Compound	Symmetry	Case	Theory	Result
AuPdY$_2$(001)	P2$_1$/m, no. 11	terminated by Y over Pd	r2SCAN	shift of the outer Y atoms toward the vacuum, relative to the slab midplane -0.20 angstrom
CuLaSi(0001)	P6$_3$/mmc, no. 194	terminated by half a layer of La over CuSi	r2SCAN	surface formation energy 1.40 J/m2